{"formula": "InGaZnO₄ (amorphous, low density, 5.24 g/cm³)", "case": "O atom (bonded to 1 In and 2 Zn; 3.76 Å from the defect) at interstitial H (charge -1; as H on metal; nearest metals In at 1.8 Å, In at 1.9 Å, Zn at 2.6 Å, Ga at 2.8 Å and In at 3.4 Å)", "xc": "HSE06 on r²SCAN geometries", "remark": "such values missed their lab check; a learned potential made the glass; usually not the lowest form at this charge; includes a lasting rearrangement of the glass", "¹⁷O C_Q [MHz]": 2.36}